DFT results

With PBEsol, we obtain for the (001) surface plane of Hf₂CuSi₄ [#63] (film 9.1 angstroms in thickness) a density of electronic states g(E) within roughly 0.2 eV on either side of the Fermi level of 0.449 states/eV per atom.
With r2SCAN, we obtain for Li2TlMnBr6 [P-1] a largest local spin magnetic moment μ_spin of 3.939 μB.
Calculations on Mg₂GaGe [#11] with r2SCAN yield a density of electronic states g(E) within roughly 0.2 eV on either side of the Fermi level of 0.191 states/eV per atom.
With PBEsol, we obtain for the (110) surface of CaSnO3 [Cmcm] (12.0 Å film) a surface energy per unit area of 1.56 J m⁻².
Calculations on a bismuth substitutional on cadmium in chalcopyrite CdSiAs₂ (1-in-8 replacement) with HSE06 yield a computed energy of the lowest unoccupied state relative to the highest occupied state of 0.000 eV.
With HSE06, we obtain for Au substituting for Ni in NiWO4 [P2/c] (1 in 4) (remark: not the ground state) a computed energy of the lowest unoccupied state relative to the highest occupied state of 1.254 eV, a total spin moment m_s of the cell of 7 μB and a largest local spin magnetic moment μ_spin of 1.766 μB.
With PET-OMat-S (machine-learned potential), we obtain for HfTi₃Ir₂Al₁₆ [#107] a volume per atom of 16.5 Å³/atom.
Calculations on InBi [P4/nmm] with HSE06 (remark: doubtful: it includes the strain energy of another functional's geometry) yield a heat of formation of -0.01 eV atom⁻¹.
With PBEsol, we obtain for the (10-11) surface of Fe3Ge2 [R-3m] (12.5 Å film) a mean distance to the closest neighbouring atom of 2.412 Å, a vertical distance between the film's topmost and bottommost nuclei of 11.66 Å and a minimum interatomic distance of 2.348 Å.
Calculations on a neutral Lu vacancy in a sheet of LuScS2Br2 (36-atom cell) with r2SCAN+D3(BJ) (remark: doubtful: the moment doesn't fit the electron count, so bands are partly filled on this k-mesh) yield a total spin moment m_s of the cell of 2.005 μB and a largest local spin magnetic moment μ_spin of 0.602 μB.
Calculations on a cadmium substitutional on sodium (site 1 of 2) in Na₂LiIrCl₆ [#146] (1-in-8 replacement) with mBEEF yield a computed widest band gap in the vicinity of the Fermi level of 1.786 eV and a computed energy of the lowest unoccupied state relative to the highest occupied state of 0.403 eV.
Calculations on Au₃Cu₁₃ [#38] with LDA yield a density of electronic states g(E) within roughly 0.4 eV on either side of the Fermi level of 0.267 states/eV per atom.
With r2SCAN, we obtain for the (010) surface plane of Mn₂Al₃Si₂ [#8] (film 4.5 angstroms in thickness) (remark: doubtful: the cell isn't fully relaxed) a density of electronic states g(E) within roughly 0.2 eV on either side of the Fermi level of 0.472 states/eV per atom, a spin polarization near the Fermi level of -33.25 % and a largest local spin magnetic moment μ_spin of 3.628 μB.
With HSE06, we obtain for the (110) surface plane of ZrPdAg [#107] (film 12.3 angstroms in thickness) a workfunction of 4.22 eV.
With HSE12s, we obtain for the (11-20) surface plane of InAl₃N₂As₂ [#156] (film 9.1 angstroms in thickness) a computed minimum vertical band gap of 0.834 eV.
With r2SCAN, we obtain for a (100) film of K2CaBr4 (about 12 Å thick (on the ordered crystal's own axes)) an ionization energy of 6.43 eV.
Calculations on Ta substituting for Ti in Ti2W [P-3m1] (1 in 36) with r2SCAN yield a ΔE_sub of -0.12 eV.
With EAM (force field), we obtain for the (100) surface plane of PtAu₃ [#139] (film 6.2 angstroms in thickness) a surface energy per unit area of 0.68 J m⁻².
With PBEsol, we obtain for the (100) surface plane of Be₂SnGeP₄ [#82] (film 13.2 angstroms in thickness) (remark: doubtful: the cells may differ in a second way, such as a distortion that only some of them made, so their differences needn't come from the stated change) a surface energy per unit area of 1.09 J m⁻².
Calculations on a strontium substitutional on barium in Ba₂AuGa₃Al₄ [#115] (1-in-8 replacement) with r2SCAN+rVV10+SOC yield a density of electronic states g(E) within roughly 0.4 eV on either side of the Fermi level of 0.317 states/eV per atom.
Calculations on a neutral vacant copper site in ZrCuAl₂ [#123] (32 atoms/cell) with HSE06 yield a density of electronic states g(E) within roughly 0.4 eV on either side of the Fermi level of 0.313 states/eV per atom.
Calculations on a bromine substitutional on tellurium (site 4 of 4) in a sheet of ZrTiSe₂Te₂ (1-in-12 replacement) with AM05 (remark: doubtful) yield a workfunction of 4.94 eV.
With PBEsol, we obtain for Li substituting for Pd in Mg3PtPd2 [P4/mmm] (12.5% Li) a density of electronic states g(E) within roughly 0.4 eV on either side of the Fermi level of 0.308 states/eV per atom.
With PET-OMat-S (machine-learned potential), we obtain for IrRh2Pt [R-3m] a volume per atom of 14.5 Å³/atom.
With r2SCAN, we obtain for Y2C2Se [P-1] a density of electronic states g(E) within roughly 0.4 eV on either side of the Fermi level of 0.283 states/eV per atom.
Calculations on the (0001) surface plane of Mg₃La [#194] (film 5.2 angstroms in thickness) with r2SCAN yield a surface energy per unit area of 0.81 J m⁻².
Calculations on an antimony substitutional on germanium in Fe₂AlGe [#225] (1-in-8 replacement) with r2SCAN yield a cell length a of 5.692 Å, a ⟨d_NN⟩ (dopant site, 8-fold coordination) of 2.505 Å and a ΔV/V (per-atom volumes) of 1.686 %.
With r2SCAN, we obtain for the (10-10) surface plane of WPt₃ [#194] (film 9.5 angstroms in thickness) a workfunction of 5.37 eV.
Calculations on a tantalum substitutional on niobium in VNbO₄ [#51] (1-in-4 replacement) with PBE0 (remark: doubtful) yield a computed widest band gap in the vicinity of the Fermi level of 2.391 eV.
With r2SCAN0, we obtain for neutral zinc on the tellurium site (site 3 of 3) in MgZn₃SeTe₃ [#160] (32 atoms/cell) a computed widest band gap in the vicinity of the Fermi level of 0.548 eV and a computed energy of the lowest unoccupied state relative to the highest occupied state of 0.000 eV.
With HSE06, we obtain for the (10-10) surface of Sc6RuP2 [P-62m] (6.2 Å film) a workfunction of 2.85 eV.
With r2SCAN+D3(BJ), we obtain for the (100) surface plane of ScPd₇As₂ [#139] (film 8.0 angstroms in thickness) a workfunction of 4.48 eV.